Relaxed structures from a DFT study of these cases:
- an N vacancy with added O near the interface of SiO2 on Si3N4 (model 2)
- an N vacancy near the interface of SiO2 on Si3N4 (model 2)

They can include metastable forms and reference structures, such as a clean host or a free molecule. Learned potentials proposed many of the starting structures, and made any amorphous part.

A periodic cell (H17N80O72Si94, charge +3), relaxed in r2SCAN:
263
Lattice="11.3 0 0 0 11.3 0 -0.2279 0.9257 25.4412" pbc="T T T"
Si 1.518 0.648 0.116
O 9.884 2.138 0.127
O 3.101 3.401 0.126
H 6.501 5.046 0.104
O 10.475 9.251 0.102
H 7.504 9.018 0.741
H 2.416 9.147 0.661
N 7.232 5.2 0.787
O 10.679 6.558 0.82
Si 8.712 1.267 0.866
N 2.082 5.838 0.87
O 2.904 0.923 0.977
H 2.616 6.654 1.148
N 0.336 0.144 1.236
N 6.974 8.312 1.227
N 7.341 2.341 1.343
Si 0.216 9.691 1.264
Si 3.093 2.467 1.447
N 9.571 4.247 1.541
N 1.819 9.072 1.478
Si 7.34 6.661 1.651
Si 7.878 3.934 1.785
H 5.661 0.418 1.893
N 1.577 3.003 2.222
Si 1.726 4.815 2.191
Si 10.187 5.756 2.151
Si 6.005 1.77 2.372
N 9.206 0.821 2.497
N 4.484 2.715 2.481
Si 5.87 8.399 2.536
N 5.896 6.699 2.565
Si 10.799 0.171 2.746
N 8.735 6.521 2.752
N 10.81 9.748 2.825
N 4.288 8.915 2.93
N 0.351 5.531 3.045
Si 2.63 9.289 2.984
H 5.367 6.034 3.096
H 2.891 0.35 3.176
H 10.087 9.132 3.168
N 7.488 4.259 3.482
N 2.752 4.878 3.578
N 2.819 10.858 3.8
Si 1.105 2.432 3.873
Si 3.792 3.508 3.92
Si 8.443 1.197 3.987
N 6.784 1.724 3.961
N 0.261 0.927 4.112
N 6.444 8.93 4.11
Si 8.17 5.674 4.169
N 1.93 8.299 4.2
H 0.953 8.568 4.317
Si 1.214 5.075 4.491
N 2.659 2.397 4.593
Si 4.782 8.786 4.616
Si 6.698 3.315 4.702
N 0.345 3.625 4.897
N 9.159 2.448 5.062
N 5.047 3.757 5.063
N 9.558 5.451 5.222
N 7.008 6.416 5.213
N 4.223 7.199 5.184
N 8.832 11.255 5.198
Si 7.305 8.123 5.343
Si 2.559 7.431 5.521
N 8.986 8.23 5.533
Si 3.336 11.135 5.464
Si 10.084 3.838 5.631
Si 0.402 0.256 5.786
N 1.721 5.927 5.815
N 4.228 9.774 5.868
Si 9.45 9.83 5.97
N 11.19 9.898 5.967
Si 5.522 6.691 6.136
N 4.261 1.107 6.214
Si 2.82 2.03 6.243
N 1.961 0.491 6.339
Si 9.185 1.25 6.307
N 7.351 3.757 6.267
Si 9.565 6.789 6.401
N 6.226 8.213 6.708
Si 4.833 3.854 6.818
N 10.751 1.161 6.918
N 2.055 8.034 7.09
N 3.168 3.476 7.156
N 10.995 7.235 7.206
Si 0.519 8.832 7.21
Si 5.307 9.562 7.239
N 5.463 5.439 7.29
Si 1.244 6.464 7.349
N 10.158 3.792 7.432
Si 7.204 5.169 7.372
N 8.789 10.013 7.546
N 6.124 11.046 7.499
Si 5.018 1.049 7.731
N 8.191 1.418 7.669
N 8.57 6.168 7.66
N 5.615 2.642 7.822
Si 7.289 2.826 7.768
Si 10.823 2.353 8.149
H 9.044 9.298 8.218
Si 7.681 11.136 8.152
N 1.12 2.635 8.624
Si 2.352 3.796 8.616
Si 9.271 4.828 8.579
H 11.053 10.502 8.614
N 1.804 5.472 8.677
N 4.604 9.344 8.741
N 0.162 9.578 8.691
N 7.699 4.131 8.752
H 4.13 8.45 8.946
N 4.252 0.785 9.285
H 7.682 10.965 9.573
N 10.376 1.863 9.868
N 10.094 5.221 10.009
Si 4.493 10.503 9.964
N 3.208 3.41 10.136
Si 2.197 6.393 10.074
N 3.693 7.253 10.059
Si 0.739 2.155 10.232
Si 0.016 8.834 10.223
H 4.574 6.813 10.292
N 1.359 7.828 10.423
Si 3.568 1.76 10.526
H 7.079 8.448 10.474
N 9.744 8.112 10.588
N 1.933 1.115 10.793
N 3.072 10.053 10.939
Si 9.63 6.499 11.047
Si 2.9 8.38 11.126
N 5.757 10.705 11.142
N 7.824 1.592 11.2
N 0.725 3.494 11.266
Si 8.242 8.69 11.324
Si 9.471 1.973 11.38
H 7.237 2.384 11.448
N 0.218 10.102 11.357
N 8.628 10.366 11.446
Si 2.307 3.967 11.536
Si 10.717 4.495 11.504
N 2.266 5.613 11.602
O 8.062 6.282 11.591
Si 1.717 10.932 11.554
Si 7.287 11.363 11.718
N 4.409 1.61 12.096
N 9.563 3.474 12.218
N 10.753 6.035 12.299
Si 10.117 10.488 12.276
O 4.667 5.337 12.403
N 10.318 0.912 12.575
Si 5.111 11.376 12.581
N 3.274 7.857 12.702
Si 3.302 6.173 12.853
O 2.668 3.353 12.979
O 7.1 3.938 12.992
N 8.075 8.271 13.037
Si 7.801 6.592 13.238
N 1.593 11.31 13.324
Si 5.767 4.75 13.44
H 3.64 8.493 13.394
N 6.637 11.456 13.351
Si 3.952 2.544 13.506
O 4.076 10.506 13.454
Si 8.637 3.941 13.587
Si 0.172 0.768 13.757
O 6.384 6.184 13.942
Si 10.476 6.361 14.003
Si 9.213 9.144 14.012
N 8.931 5.58 14.101
O 4.975 3.572 14.238
O 2.933 5.739 14.361
Si 2.977 11.275 14.362
O 10.24 7.936 14.466
O 3.507 1.481 14.632
O 8.873 2.871 14.783
O 0.365 5.801 14.927
O 8.373 10.132 15.034
Si 6.995 11.079 14.993
O 0.027 0.93 15.291
Si 1.851 5.598 15.564
O 5.728 10.312 15.684
O 7.181 1.164 15.834
O 2.969 10.512 15.758
Si 8.313 2.265 16.204
O 1.859 4.09 16.159
Si 4.372 10.148 16.569
O 2.249 6.701 16.669
Si 10.968 0.901 16.914
O 9.429 1.361 16.976
O 4.146 8.61 16.959
O 7.827 3.549 17.072
O 3.062 2.047 17.304
Si 1.822 3.065 17.416
O 9.04 5.978 17.388
O 0.498 2.138 17.484
O 10.714 8.096 17.499
O 0.081 10.729 17.462
Si 3.016 7.701 17.695
O 4.435 11.132 17.837
Si 7.915 4.923 17.963
O 6.428 5.596 18.075
Si 0.282 9.277 18.232
Si 10.142 6.781 18.287
O 1.843 8.719 18.293
Si 3.811 1.183 18.446
O 0.133 5.883 18.721
O 3.962 6.794 18.685
O 1.846 3.89 18.791
O 4.99 2.119 19.026
Si 5.286 5.974 19.196
O 8.502 4.59 19.429
O 2.757 0.837 19.646
Si 0.869 4.803 19.697
O 9.43 7.31 19.651
O 10.89 9.477 19.707
O 4.724 4.603 19.854
O 8.803 2.133 20.095
Si 4.98 3.093 20.322
O 10.956 3.886 20.311
Si 9.351 3.658 20.431
O 6.051 6.771 20.396
Si 9.9 8.522 20.61
O 1.906 5.47 20.748
O 6.455 11.768 20.75
Si 7.504 1.692 20.968
O 6.457 2.96 21.001
Si 2.965 1.159 21.229
O 8.558 9.184 21.244
O 3.762 2.596 21.307
O 10.806 7.953 21.831
O 3.988 11.342 21.835
O 1.546 1.121 22.03
O 8.936 4.017 21.951
Si 5.932 6.518 21.999
Si 2.688 6.056 22.058
Si 5.578 11.316 22.078
O 4.309 6.266 22.218
O 2.137 7.568 22.186
O 6.116 9.846 22.349
O 8.185 1.317 22.407
Si 7.536 9.105 22.515
O 1.123 9.935 22.536
O 6.636 5.199 22.597
O 6.907 7.618 22.75
Si 0.833 8.364 22.651
Si 7.924 4.42 23.142
Si 0.807 11.41 23.082
O 2.149 5.068 23.234
O 5.885 0.922 23.422
O 10.496 11.554 23.364
O 8.379 9.822 23.744
Si 7.339 1.566 23.765
O 7.265 3.162 23.945
O 8.858 5.188 24.234
O 0.587 8.01 24.206
Si 9.361 10.958 24.406
O 1.041 2.84 24.559
Si 1.567 4.386 24.556
O 1.511 11.611 24.553
N 0.155 5.271 25.075
N 8.248 12.198 25.103
Si 9.869 4.664 25.399
Si 0.429 6.961 25.382

A periodic cell (H17N80O72Si94, charge +2, net moment 1 μB), relaxed in r2SCAN:
263
Lattice="11.3 0 0 0 11.3 0 -0.2279 0.9257 25.4412" pbc="T T T"
Si 1.522 0.64 0.101
O 9.879 2.144 0.096
O 3.111 3.379 0.096
O 10.482 9.238 0.095
H 6.338 5.034 0.267
N 7.233 5.195 0.713
H 2.429 9.129 0.667
O 10.71 6.559 0.818
Si 8.708 1.29 0.851
N 2.122 5.816 0.872
H 7.579 9.042 0.855
O 2.903 0.922 0.962
N 0.329 0.133 1.198
H 2.658 6.629 1.158
N 6.959 8.323 1.192
N 7.343 2.357 1.325
Si 0.227 9.679 1.26
Si 3.095 2.467 1.436
N 1.83 9.076 1.484
N 9.585 4.24 1.553
Si 7.308 6.654 1.59
Si 7.875 3.968 1.749
H 5.661 0.44 1.873
Si 10.19 5.759 2.15
N 1.578 3.007 2.197
Si 1.735 4.818 2.199
Si 6.007 1.79 2.355
N 9.203 0.821 2.465
N 4.487 2.735 2.461
N 5.897 6.681 2.53
Si 5.875 8.366 2.523
Si 10.795 0.177 2.706
N 8.722 6.544 2.694
N 10.803 9.754 2.811
N 4.309 8.9 2.92
N 0.365 5.54 3.045
H 5.32 6.008 2.992
Si 2.667 9.291 2.988
H 10.065 9.147 3.137
H 2.739 0.35 3.234
N 7.456 4.284 3.45
N 2.769 4.892 3.572
Si 1.115 2.442 3.837
N 2.808 10.836 3.822
Si 8.441 1.227 3.946
N 6.782 1.747 3.942
Si 3.799 3.525 3.905
N 0.287 0.933 4.045
Si 8.113 5.724 4.094
N 6.466 8.941 4.106
N 1.949 8.265 4.18
H 0.965 8.512 4.271
Si 1.24 5.084 4.477
N 2.665 2.41 4.572
Si 4.804 8.802 4.589
Si 6.697 3.348 4.683
N 0.357 3.626 4.906
N 9.186 2.467 4.97
N 5.036 3.757 5.068
N 9.54 5.521 5.113
N 7.015 6.429 5.243
N 4.247 7.22 5.192
N 8.857 11.284 5.169
Si 7.303 8.145 5.341
Si 3.365 11.127 5.441
Si 10.023 3.909 5.45
Si 2.589 7.419 5.501
N 8.986 8.271 5.531
Si 0.463 0.227 5.662
N 1.768 5.902 5.819
N 4.266 9.781 5.865
N 11.201 9.906 5.93
Si 9.453 9.867 5.952
N 4.297 1.104 6.197
Si 9.217 1.312 6.224
Si 2.867 2.015 6.2
N 7.376 3.805 6.224
Si 5.521 6.722 6.156
N 1.981 0.496 6.316
Si 9.573 6.81 6.338
N 6.258 8.233 6.735
N 10.82 1.198 6.787
Si 4.842 3.868 6.822
N 11.014 7.229 7.146
N 2.075 8.028 7.075
Si 0.538 8.82 7.145
N 3.153 3.437 7.191
Si 5.337 9.588 7.233
N 10.234 3.935 7.288
Si 7.225 5.199 7.283
N 5.462 5.458 7.296
Si 1.26 6.463 7.324
N 6.146 11.073 7.532
N 8.24 1.474 7.59
Si 11.183 2.602 7.562
N 8.599 6.196 7.618
N 8.825 10.072 7.552
Si 5.034 1.08 7.723
Si 7.308 2.867 7.694
N 5.636 2.663 7.819
Si 7.72 11.223 8.12
H 8.981 9.288 8.176
Si 9.279 4.868 8.541
H 11.079 10.478 8.527
N 0.189 9.559 8.632
N 1.047 2.648 8.707
Si 2.365 3.803 8.654
N 7.742 4.151 8.696
N 1.796 5.475 8.687
N 4.62 9.376 8.74
H 4.125 8.496 8.922
N 4.245 0.817 9.291
H 7.723 11.206 9.56
N 10.049 5.226 10.033
N 3.705 7.255 10.048
Si 4.522 10.542 9.952
Si 2.207 6.409 10.075
N 3.194 3.418 10.154
H 4.593 6.812 10.243
Si 0.054 8.839 10.169
Si 0.623 2.075 10.3
N 1.385 7.856 10.449
N 10.341 1.425 10.45
Si 3.567 1.773 10.54
N 9.772 8.145 10.546
H 7.144 8.519 10.561
N 1.932 1.145 10.859
N 3.115 10.069 10.948
Si 9.613 6.543 11.036
Si 2.95 8.393 11.115
N 0.661 3.517 11.202
N 0.23 10.194 11.221
N 5.781 10.76 11.153
Si 8.355 8.802 11.328
Si 10.213 11.209 11.339
N 8.682 10.47 11.405
N 7.811 1.716 11.478
Si 2.248 3.967 11.521
Si 10.715 4.563 11.539
N 2.257 5.614 11.601
O 8.065 6.345 11.643
Si 1.765 10.928 11.586
H 7.155 2.451 11.716
Si 7.293 11.414 11.765
Si 9.425 2.073 11.859
N 4.407 1.628 12.122
N 10.752 6.12 12.296
O 4.692 5.346 12.41
N 9.63 3.616 12.456
Si 5.103 11.387 12.602
N 3.316 7.858 12.687
N 10.192 0.816 12.844
Si 3.313 6.173 12.832
O 2.628 3.385 12.966
N 8.18 8.383 13.05
O 7.142 4.013 13.186
Si 7.812 6.697 13.266
H 3.639 8.487 13.405
N 1.52 11.046 13.354
N 6.629 11.408 13.394
Si 3.892 2.562 13.511
Si 5.759 4.802 13.499
O 4.068 10.533 13.485
Si 8.668 4.096 13.793
O 6.378 6.282 13.937
Si -0.077 11.359 13.892
Si 10.52 6.454 13.996
Si 9.223 9.196 14.144
O 4.933 3.591 14.239
N 8.948 5.753 14.196
O 2.965 5.773 14.359
Si 2.902 11.246 14.366
O 10.336 8.051 14.483
O 3.364 1.488 14.594
O 0.401 5.871 14.911
O 8.925 2.999 14.951
Si 6.974 11.115 15.04
O 8.36 10.154 15.132
O -0.014 11.766 15.403
Si 1.882 5.635 15.558
O 5.726 10.343 15.743
O 7.207 1.209 15.846
O 2.964 10.524 15.788
O 1.883 4.128 16.143
Si 8.341 2.279 16.306
Si 4.355 10.17 16.607
O 2.266 6.73 16.675
Si 10.967 0.804 16.968
O 9.44 1.334 17.047
O 4.142 8.633 17.009
O 7.81 3.524 17.201
O 0.523 2.108 17.312
O 3.094 2.068 17.285
Si 1.827 3.056 17.358
O 9.036 5.968 17.446
O 10.701 8.1 17.594
Si 3.02 7.705 17.736
O 0.08 10.733 17.723
O 4.428 11.15 17.873
Si 7.911 4.925 18.045
O 6.43 5.611 18.124
Si 10.142 6.759 18.353
O 1.848 8.687 18.377
Si 0.287 9.244 18.375
Si 3.805 1.214 18.456
O 0.144 5.859 18.735
O 3.963 6.789 18.709
O 1.805 3.833 18.761
O 4.984 2.142 19.041
Si 5.285 5.985 19.244
O 8.498 4.609 19.508
O 2.735 0.875 19.641
Si 0.874 4.761 19.698
O 9.441 7.242 19.735
O 4.725 4.611 19.891
O 10.916 9.383 19.858
O 8.793 2.129 20.096
O 10.957 3.856 20.318
Si 4.976 3.097 20.351
O 6.034 6.797 20.438
Si 9.354 3.641 20.472
O 1.935 5.417 20.728
Si 9.884 8.445 20.723
O 6.448 11.763 20.741
Si 7.497 1.684 20.976
O 6.454 2.953 21.016
Si 2.95 1.162 21.232
O 3.752 2.598 21.324
O 8.525 9.119 21.29
O 3.981 11.341 21.811
O 1.528 1.104 22.016
O 8.957 3.975 21.992
Si 5.92 6.513 22.042
O 10.758 7.891 21.967
Si 2.678 6.031 22.055
O 2.107 7.54 22.133
Si 5.57 11.314 22.074
O 4.297 6.244 22.243
O 6.098 9.842 22.345
O 8.177 1.301 22.406
O 1.108 9.916 22.519
O 6.664 5.192 22.57
Si 7.505 9.091 22.568
Si 0.838 8.344 22.686
O 6.856 7.617 22.821
Si 0.797 11.39 23.079
Si 7.936 4.42 23.169
O 2.126 5.049 23.218
O 5.877 0.925 23.409
O 10.487 11.534 23.358
Si 7.335 1.56 23.769
O 8.36 9.826 23.762
O 7.253 3.157 23.94
O 8.884 5.195 24.227
O 0.689 8.025 24.251
Si 9.355 10.956 24.422
O 1.036 2.828 24.538
O 1.522 11.602 24.531
Si 1.56 4.375 24.557
N 0.166 5.275 25.072
N 8.247 12.202 25.098
Si 9.876 4.676 25.419
Si 0.465 6.955 25.405

A periodic cell (H17N80O72Si94, net moment 1 μB), relaxed in r2SCAN:
263
Lattice="11.3 0 0 0 11.3 0 -0.2279 0.9257 25.4412" pbc="T T T"
Si 1.513 0.639 0.105
O 9.86 2.142 0.095
O 3.121 3.362 0.091
O 10.492 9.227 0.081
H 6.311 5.014 0.308
N 7.229 5.179 0.706
H 2.432 9.139 0.671
N 2.129 5.804 0.845
O 10.697 6.549 0.785
Si 8.699 1.29 0.878
H 7.584 9.028 0.873
O 2.896 0.919 0.954
H 2.658 6.621 1.134
N 0.306 0.132 1.183
N 6.942 8.311 1.169
N 7.332 2.355 1.334
Si 0.225 9.678 1.262
Si 3.095 2.462 1.448
N 9.583 4.242 1.55
N 1.831 9.091 1.486
Si 7.297 6.644 1.583
Si 7.871 3.965 1.762
H 5.669 0.434 1.897
Si 10.189 5.767 2.14
N 1.578 3.006 2.183
Si 1.745 4.82 2.192
Si 6.002 1.785 2.388
N 9.191 0.823 2.481
N 4.473 2.717 2.488
N 5.865 6.669 2.488
Si 5.865 8.356 2.516
Si 10.784 0.178 2.709
N 8.714 6.546 2.673
N 10.79 9.755 2.795
N 4.304 8.888 2.912
N 0.381 5.586 3.007
H 5.346 6.011 3.035
Si 2.676 9.322 2.995
H 2.721 0.387 3.21
H 10.103 9.128 3.186
N 7.456 4.289 3.453
N 2.767 4.889 3.565
Si 1.098 2.445 3.831
N 2.856 10.877 3.788
N 0.292 0.922 4.025
Si 8.445 1.228 3.989
N 6.782 1.754 3.961
Si 3.78 3.509 3.952
Si 8.115 5.734 4.094
N 6.468 8.945 4.077
N 1.958 8.297 4.187
H 0.985 8.569 4.315
Si 1.225 5.099 4.457
N 2.62 2.429 4.616
Si 4.809 8.811 4.588
Si 6.698 3.361 4.704
N 0.299 3.658 4.794
N 9.191 2.463 4.985
N 5.04 3.771 5.082
N 9.54 5.538 5.089
N 7.002 6.452 5.199
N 4.253 7.229 5.202
N 8.867 11.291 5.187
Si 7.301 8.155 5.324
Si 3.366 11.178 5.437
Si 10.012 3.922 5.457
Si 2.592 7.424 5.501
N 8.978 8.268 5.523
Si 0.439 11.493 5.659
N 1.758 5.905 5.804
N 4.287 9.826 5.83
N 11.174 9.871 5.9
Si 9.435 9.863 5.969
N 7.399 3.814 6.23
Si 5.543 6.726 6.161
N 1.96 0.39 6.298
N 4.192 1.174 6.259
Si 9.271 1.321 6.264
Si 2.688 2.053 6.297
Si 9.575 6.808 6.332
N 6.254 8.258 6.716
N 10.857 1.173 6.792
Si 4.847 3.871 6.849
N 11.018 7.229 7.133
N 2.074 8.029 7.064
Si 0.532 8.817 7.13
N 3.19 3.501 7.243
N 10.346 3.92 7.232
Si 5.329 9.622 7.218
Si 0.23 2.647 7.304
Si 7.253 5.175 7.341
N 5.503 5.467 7.308
Si 1.261 6.459 7.326
N 6.123 11.114 7.494
N 8.248 1.46 7.589
N 8.633 6.163 7.612
N 8.785 10.056 7.555
Si 5.003 1.114 7.736
Si 7.336 2.851 7.696
N 5.665 2.675 7.829
Si 7.694 11.228 8.111
H 8.972 9.299 8.202
Si 9.372 4.809 8.505
H 11.188 10.524 8.522
N 0.175 9.557 8.606
Si 2.381 3.824 8.702
N 7.809 4.119 8.698
N 1.804 5.507 8.703
N 4.617 9.413 8.73
N 1.063 2.691 8.752
H 4.132 8.529 8.922
N 4.238 0.851 9.314
H 7.656 11.2 9.547
N 10.07 5.225 10.026
Si 4.505 10.571 9.963
Si 2.205 6.44 10.088
N 3.703 7.292 10.056
N 3.215 3.451 10.204
Si 0.044 8.858 10.156
Si 0.6 2.104 10.299
H 4.59 6.853 10.263
N 10.323 1.459 10.44
N 1.38 7.884 10.459
N 9.775 8.142 10.517
Si 3.548 1.793 10.575
H 7.15 8.506 10.645
N 1.918 1.172 10.89
N 3.096 10.1 10.947
Si 9.618 6.544 11.028
Si 2.939 8.43 11.121
N 0.664 3.532 11.24
N 0.209 10.225 11.175
N 5.761 10.776 11.165
N 8.671 10.485 11.348
Si 10.196 11.248 11.318
Si 8.392 8.814 11.358
N 7.806 1.718 11.498
Si 2.243 3.993 11.548
Si 10.707 4.564 11.547
N 2.266 5.644 11.613
Si 1.731 10.948 11.613
H 7.148 2.458 11.706
O 8.078 6.351 11.661
Si 7.293 11.415 11.767
Si 9.436 2.062 11.89
N 4.407 1.65 12.154
N 10.75 6.122 12.299
O 4.706 5.385 12.426
N 9.611 3.627 12.453
Si 5.098 11.399 12.624
N 3.323 7.891 12.69
N 10.185 0.821 12.835
Si 3.325 6.207 12.833
O 2.637 3.44 13
N 8.335 8.398 13.07
O 7.128 4.013 13.199
Si 7.865 6.741 13.287
H 3.624 8.53 13.408
N 1.454 10.972 13.36
N 6.632 11.378 13.403
Si 3.88 2.582 13.536
Si 5.769 4.833 13.513
O 4.04 10.569 13.501
Si 8.659 4.097 13.785
O 6.412 6.313 13.939
Si 11.045 11.102 13.882
Si 10.528 6.432 14.011
N 8.954 5.735 14.214
Si 9.436 9.271 14.153
O 4.925 3.623 14.261
Si 2.821 11.258 14.347
O 2.988 5.822 14.372
O 3.295 1.506 14.593
O 10.391 7.975 14.566
O 8.903 2.995 14.949
O 0.408 5.772 14.895
Si 7.013 11.05 15.036
O 8.367 10.097 15.147
O -0.046 11.736 15.35
Si 1.889 5.615 15.54
O 5.726 10.318 15.743
O 2.946 10.546 15.787
O 7.22 1.159 15.857
O 1.95 4.114 16.142
Si 8.341 2.247 16.287
Si 4.341 10.165 16.569
O 2.228 6.708 16.686
Si 10.976 0.781 16.889
O 4.112 8.624 16.98
O 9.463 1.35 17.053
O 7.8 3.49 17.205
O 0.563 2.066 17.264
O 3.132 2.066 17.301
Si 1.844 3.029 17.333
O 9.033 5.944 17.451
O 10.693 8.086 17.599
Si 3.002 7.696 17.713
O 0.079 10.724 17.706
O 4.426 11.113 17.872
Si 7.906 4.893 18.028
O 6.426 5.59 18.112
Si 10.133 6.748 18.348
O 1.837 8.674 18.38
Si 0.279 9.244 18.355
Si 3.82 1.179 18.453
O 1.782 3.803 18.747
O 0.13 5.848 18.749
O 3.96 6.78 18.691
O 5.001 2.099 19.059
Si 5.276 5.969 19.22
O 8.48 4.591 19.506
O 2.747 0.848 19.643
Si 0.865 4.735 19.684
O 9.428 7.237 19.732
O 10.906 9.383 19.846
O 4.72 4.59 19.872
O 8.782 2.114 20.105
Si 4.972 3.08 20.344
O 10.946 3.839 20.319
O 6.024 6.776 20.422
Si 9.342 3.629 20.467
O 1.93 5.382 20.723
Si 9.875 8.447 20.706
O 6.446 11.749 20.762
Si 7.49 1.676 20.988
O 6.443 2.942 21.028
Si 2.947 1.151 21.229
O 3.743 2.591 21.319
O 8.515 9.123 21.28
O 3.977 11.339 21.833
O 1.522 1.093 22.008
O 8.944 3.967 21.988
Si 2.667 6.014 22.044
Si 5.914 6.502 22.026
O 10.744 7.899 21.959
O 2.091 7.524 22.104
Si 5.566 11.311 22.094
O 4.288 6.238 22.228
O 8.172 1.297 22.418
O 6.089 9.837 22.366
O 1.11 9.908 22.518
O 6.657 5.186 22.568
Si 7.503 9.088 22.564
Si 0.83 8.335 22.672
O 6.854 7.61 22.796
Si 0.794 11.384 23.078
Si 7.931 4.416 23.171
O 2.127 5.044 23.22
O 10.483 11.528 23.35
O 5.875 0.923 23.426
Si 7.336 1.558 23.785
O 8.363 9.821 23.755
O 7.244 3.155 23.939
O 8.886 5.192 24.218
O 0.692 8.006 24.233
Si 9.355 10.952 24.426
O 1.034 2.823 24.529
O 1.52 11.604 24.525
Si 1.563 4.367 24.564
N 0.161 5.264 25.06
N 8.249 12.198 25.106
Si 9.87 4.672 25.423
Si 0.463 6.943 25.395
